Calculated properties

Formula	Space group	Case	Functional	Remark	Result	lab value
PdSe₂	No. 205	substitutional arsenic impurity at the selenium site (AsSe), on 1 of 16 sublattice sites	GGA-PBEsol	doubtful: it includes the strain energy of another functional's geometry	energy of substitution -0.27 eV	-
FeNi₃	-	(111)-oriented film, ≈8-Å-thick layer	GGA-PBEsol	-	work function φ 5.17 eV	-
Cd₃SeTe₃Zn	No. 160	neutral cadmium-on-zinc antisite (CdZn), 32-atom supercell, referenced to the pure elements	MACE-MPA-0 (machine-learned potential)	-	defect formation enthalpy ΔHf -0.02 eV	-
Ta	No. 229	neutral oxygen interstitial (Oᵢ), 32-atom supercell, referenced to the pure elements	vdW-DF-cx	doubtful: it includes the strain energy of another functional's geometry	defect formation enthalpy ΔHf -4.18 eV	-
C₂FSc₃	No. 164	neutral missing fluorine atom (VF), 24-atom supercell, referenced to the pure elements	GGA-PBEsol	-	defect formation enthalpy ΔHf 5.76 eV	-
GeO₈SiSn₂	No. 44	-	GGA-PBEsol	-	electron band mass 0.24 m_e	-
Ag₃Co	No. 221	-	GGA-PBE	not the ground state; doubtful	average DOS within approximately ±0.4 eV of the Fermi level 0.904 states/eV per atom	-
Hf2CH	R-3m	-	GGA-PBEsol	-	unit-cell parameter a 3.280 Å; unit cell dimension c 15.46 Å; ρ_calc 12.79 g/cm^3; mean distance to the closest neighbouring atom 2.270 Å; shortest nearest-neighbor distance 2.248 Å	-
Ga₂InMn₃Ni₆	No. 164	-	GGA-PBE	-	incompressibility 148 GPa	-
GaO₃V	No. 148	-	GGA-PBEsol	-	E_f -2.09 eV per atom	-
CdO₈W₂Zn	No. 3	neutral missing oxygen atom (VO) (site 2 of 4), 24-atom supercell, referenced to the pure elements	GGA-PBEsol	-	defect formation enthalpy ΔHf 4.90 eV	-
fcc Pt(111) slab	-	15.9 Å thick film	GGA-PBEsol	-	work function φ 5.80 eV	work function 5.85 eV (single crystal, (111) face, UPS)
FeNa₂O₄	No. 63	neutral missing sodium atom (VNa) (6-fold site), 28-atom supercell, referenced to the pure elements	r²SCAN	doubtful: it includes the strain energy of another functional's geometry	defect formation enthalpy ΔHf 4.40 eV	-
CdS₃Zn₂(100) slab	No. 119	7.9 Å thick film	HSE06@PBE	-	EA 3.76 eV	-
Pt2PBr	R3m	-	PBE+D3(BJ)	-	calculated bandgap 0.00 eV	-
GeTe₄Zr(110) slab	No. 36	11.6 Å thick film	PW91	-	calculated smallest valence-to-conduction band gap at the same k-point 0.491 eV	-
SeTeW	No. 186	-	PET-OMAD-S+D3(BJ) (machine-learned potential)	-	volume per atom 20.7 Å³/atom	-
SSe₂TeTi₂	No. 156	substitutional antimony impurity at the titanium site (SbTi) (next to 3 Se and 3 Te), on 1 of 8 sublattice sites	GGA-PBEsol	-	average DOS within approximately ±0.4 eV of the Fermi level 0.583 states/eV per atom	-
MoRuTaW	No. 216	-	GGA-PBEsol	-	unit-cell parameter a 6.275 Å	-
chalcopyrite AgInSe₂(110) slab	No. 122	4.3 Å thick film	DFT-LDA	-	surface formation energy 0.39 J m⁻²	-
ordered Ge₀.₂₅Si₀.₇₅(112̄0) slab	No. 156	H-terminated 5.8 Å slab	GGA-PBE	-	calculated smallest valence-to-conduction band gap at the same k-point 2.522 eV	-
Bi₄GdLa₃Pt₄	No. 215	-	GGA-PBE	-	frequency of the highest optical mode at Γ in the computed cell 141.8 1/cm; largest atomic spin magnetic moment 6.958 μ_B; excess enthalpy over a mechanical mixture of F4̄3m GdPtBi and F4̄3m LaPtBi 4.036 meV/atom	-
Br₃CsSr(001) slab	No. 62	8.1 Å thick film	revPBE+D3(BJ)	-	EA 1.97 eV	-
ordered Ta₀.₅Nb₀.₅N	No. 187	substitutional tungsten impurity at the tantalum site (WTa), on 1 of 8 sublattice sites	GGA-PBE	-	unit-cell parameter a 2.952 Å; unit cell dimension c 11.55 Å; average distance from the impurity site to the 6 nearest atoms 2.211 Å; volume change per atom -0.426 %	-